Computed values

Within PBE+D3(BJ), a two-dimensional structure of ZrSnS2Se2 (Pm) (2 layers thick) (remark: doubtful) is found to have a work function φ of 5.86 eV. V(Ca)[0] in a sheet of CaH2O2 (cell size N_atoms = 35) was studied in GGA-PBE, where its work function φ equals 5.60 eV.